Calculated properties

Task: estimate the LAK result for WTiO4 [Pmn2_1, #31] (at p = 8 GPa).
Answer: D(E) averaged from about 0.4 eV below to about 0.4 eV above EF 0.407 states/eV per atom